Formula & Case & Theory & Remark & Initial-state Ga 1s binding-energy shift (relative to its element's mean in the defect-free film) [eV] & Initial-state Ga 1s binding-energy shift (relative to the same atom without the defect) [eV] \\
\hline
amorphous Ga2O3 (a-Ga2O3) & Ga atom (bonded to 4 O; 2.96 Å from the defect) at an O vacancy (charge 0; the missing O was bonded to 3 Ga; nearest metals Ga at 1.4 Å, Ga at 1.7 Å, Ga at 2.3 Å, Ga at 3.0 Å and Ga at 3.6 Å) & DFT (r2SCAN) & not checked against measurements; a learned potential made the glass; with the core hole its sign may differ & 0.25 & 0.01 \\
amorphous In-Ga-O with In:Ga = 1:1 & Ga atom (bonded to 4 O; 2.94 Å from the defect) at an O vacancy holding one H (charge +1; as H on metal; the missing O was bonded to 3 Ga; nearest metals Ga at 1.7 Å, Ga at 2.0 Å, Ga at 2.3 Å, Ga at 3.3 Å and In at 3.5 Å) & DFT (r2SCAN) & not checked against measurements; a learned potential made the glass; without the cell's charged background, about 0.2 eV higher per unit of positive charge; with the core hole its sign may differ & 0.42 & -0.05 \\
amorphous Ga-Zn-O with Ga:Zn = 1:1 & Ga atom (neighbours O at 1.78, 1.82 and 1.85 Å; H at 1.66 Å; nearest metal Zn at 2.75 Å; 1.66 Å from the defect) at an O vacancy holding one H (charge +1; as H on metal; the missing O was bonded to 2 Ga and 1 Zn; nearest metals Ga at 1.8 Å, Ga at 1.9 Å, Zn at 2.6 Å, Zn at 2.9 Å and Ga at 3.3 Å) & DFT (r2SCAN) & not checked against measurements; a learned potential made the glass; without the cell's charged background, about 0.2 eV higher per unit of positive charge; with the core hole its sign may differ & -0.01 & 0.16 \\
amorphous Ga-Zn-O with Ga:Zn = 1:2 & Ga atom (bonded to 4 O; 3.78 Å from the defect) at an O vacancy holding two H (charge +2; as one H on metal and a hydroxyl; the missing O was bonded to 4 Zn; nearest metals Zn at 1.8 Å, Zn at 1.9 Å, Zn at 2.1 Å, Zn at 2.4 Å and Zn at 3.4 Å) & DFT (r2SCAN) & not checked against measurements; a learned potential made the glass; without the cell's charged background, about 0.2 eV higher per unit of positive charge; with the core hole its sign may differ & -0.31 & -0.28 \\
amorphous Ga-Zn-O with Ga:Zn = 2:1 & Ga atom (bonded to 5 O; 3.29 Å from the defect) at an O vacancy holding two H (charge +2; as one H on metal and a hydroxyl; the missing O was bonded to 2 Ga and 1 Zn; nearest metals Ga at 1.7 Å, Zn at 2.0 Å, Ga at 2.5 Å, Zn at 2.9 Å and Ga at 3.1 Å) & DFT (r2SCAN) & not checked against measurements; a learned potential made the glass; includes a lasting rearrangement of the glass; without the cell's charged background, about 0.2 eV higher per unit of positive charge; with the core hole its sign may differ & -0.02 & -0.12 \\
amorphous InGaZnO4 (cooled at 270 K/ps) & Ga atom (bonded to 5 O; 3.06 Å from the defect) at an O vacancy with one H 2.7 Å away (charge -1; as H on metal; the missing O was bonded to 1 In, 1 Ga and 1 Zn; the metals nearest to the vacant site are In at 1.3 Å, Ga at 1.6 Å, Zn at 2.7 Å, In at 3.1 Å and Ga at 3.4 Å) & DFT (r2SCAN) & not checked against measurements; a learned potential made the glass; metals trap two of the electrons, and in HSE06 such forms are almost never as stable as charge +1; without the cell's charged background, about 0.2 eV higher per unit of positive charge; with the core hole its sign may differ & 0.22 & 0.05 \\
amorphous In-Ga oxide (In:Ga = 1:5) & Ga atom (bonded to 4 O; 2.88 Å from the defect) at an O vacancy (charge +2; the missing O was bonded to 2 Ga; nearest metals Ga at 2.7 Å, Ga at 2.7 Å, Ga at 2.9 Å, Ga at 2.9 Å and Ga at 3.4 Å) & DFT (r2SCAN) & not checked against measurements; a learned potential made the glass; includes a lasting rearrangement of the glass; without the cell's charged background, about 0.2 eV higher per unit of positive charge; with the core hole its sign may differ & -0.21 & -0.30 \\
amorphous oxide with a metal composition of In:Ga:Zn = 1:4:1 & Ga atom (bonded to 4 O; 2.75 Å from the defect) at an O vacancy holding one H (charge +1; as H on metal; the missing O was bonded to 1 In, 1 Ga and 1 Zn; nearest metals Ga at 2.1 Å, Zn at 2.1 Å, In at 2.7 Å, Ga at 2.7 Å and Zn at 3.1 Å) & DFT (r2SCAN) & not checked against measurements; a learned potential made the glass; without the cell's charged background, about 0.2 eV higher per unit of positive charge; with the core hole its sign may differ & -0.31 & -0.21 \\
amorphous In-Ga-Zn oxide (In:Ga:Zn = 2:3:1) & Ga atom (bonded to 5 O; to 4 O without the defect; 2.60 Å from the defect) at interstitial H (charge +1; as a hydroxyl; nearest metals Ga at 2.6 Å, Ga at 2.6 Å, In at 2.7 Å, Zn at 2.8 Å and Ga at 2.8 Å) & DFT (r2SCAN) & not checked against measurements; a learned potential made the glass; includes a lasting rearrangement of the glass; without the cell's charged background, about 0.2 eV higher per unit of positive charge; with the core hole its sign may differ & 0.14 & 0.21 \\
amorphous In-Ga-O with In:Ga = 1:2 & Ga atom (bonded to 4 O; to 5 O without the defect; 2.49 Å from the defect) at interstitial H (charge -1; as a hydroxyl; nearest metals Ga at 2.3 Å, Ga at 2.5 Å, Ga at 2.5 Å, Ga at 2.6 Å and In at 3.0 Å) & DFT (r2SCAN) & not checked against measurements; a learned potential made the glass; metals trap two of the electrons, and in HSE06 such forms are almost never as stable as charge +1; includes a lasting rearrangement of the glass; without the cell's charged background, about 0.2 eV higher per unit of positive charge; with the core hole its sign may differ & 0.19 & 0.24 \\
amorphous In-Ga-O with In:Ga = 2:1 & Ga atom (bonded to 5 O; 2.91 Å from the defect) at interstitial H (charge -1; as H on metal; nearest metals Ga at 1.8 Å, In at 1.9 Å, Ga at 2.5 Å, Ga at 2.9 Å and Ga at 3.1 Å) & DFT (r2SCAN) & not checked against measurements; a learned potential made the glass; usually not the lowest form at this charge; without the cell's charged background, about 0.2 eV higher per unit of positive charge; with the core hole its sign may differ & 0.39 & 0.14 \\
amorphous In-Ga-Zn oxide (In:Ga:Zn = 1:3:6) & Ga atom (bonded to 4 O; 3.67 Å from the defect) at an O vacancy with one H 2.9 Å away (charge -1; as H on metal; the missing O was bonded to 1 Ga and 3 Zn; the metals nearest to the vacant site are Zn at 1.7 Å, Ga at 1.7 Å, Zn at 1.7 Å, Zn at 2.6 Å and Zn at 2.9 Å) & DFT (r2SCAN) & not checked against measurements; a learned potential made the glass; metals trap two of the electrons, and in HSE06 such forms are almost never as stable as charge +1; without the cell's charged background, about 0.2 eV higher per unit of positive charge; with the core hole its sign may differ & 0.10 & -0.09 \\
amorphous In-Ga-Zn oxide (In:Ga:Zn = 1:2:1) & Ga atom (neighbours O at 1.79, 1.84 and 1.91 Å; H at 1.61 Å; nearest metal Ga at 2.82 Å; 1.61 Å from the defect) at an O vacancy holding one H (charge +1; as H on metal; the missing O was bonded to 1 In and 2 Ga; nearest metals Ga at 1.9 Å, In at 2.1 Å, Ga at 2.4 Å, Zn at 2.8 Å and In at 3.6 Å) & DFT (r2SCAN) & not checked against measurements; a learned potential made the glass; without the cell's charged background, about 0.2 eV higher per unit of positive charge; with the core hole its sign may differ & 0.62 & 0.40 \\
amorphous Ga-Zn-O with Ga:Zn = 5:1 & Ga atom (bonded to 4 O; 3.46 Å from the defect) at an O vacancy holding one H (charge +1; as H on metal; the missing O was bonded to 3 Ga; nearest metals Ga at 1.7 Å, Ga at 1.8 Å, Ga at 2.6 Å, Ga at 3.3 Å and Ga at 3.4 Å) & DFT (r2SCAN) & not checked against measurements; a learned potential made the glass; includes a lasting rearrangement of the glass; without the cell's charged background, about 0.2 eV higher per unit of positive charge; with the core hole its sign may differ & 0.39 & -0.01 \\
amorphous Ga-Zn-O with Ga:Zn = 1:5 & Ga atom (bonded to 4 O; 3.21 Å from the defect) at an O vacancy holding one H (charge +1; as H on metal; the missing O was bonded to 1 Ga and 3 Zn; nearest metals Ga at 1.8 Å, Zn at 2.1 Å, Zn at 2.6 Å, Zn at 2.8 Å and Ga at 3.2 Å) & DFT (r2SCAN) & not checked against measurements; a learned potential made the glass; without the cell's charged background, about 0.2 eV higher per unit of positive charge; with the core hole its sign may differ & -0.08 & -0.08 \\
amorphous In-Ga-Zn oxide (In:Ga:Zn = 3:2:1) & Ga atom (bonded to 5 O; 3.37 Å from the defect) at interstitial H (charge -1; as H on metal; nearest metals In at 1.8 Å, In at 2.2 Å, Zn at 2.8 Å, In at 3.2 Å and Ga at 3.4 Å) & DFT (r2SCAN) & not checked against measurements; a learned potential made the glass; usually not the lowest form at this charge; without the cell's charged background, about 0.2 eV higher per unit of positive charge; with the core hole its sign may differ & 0.01 & -0.12 \\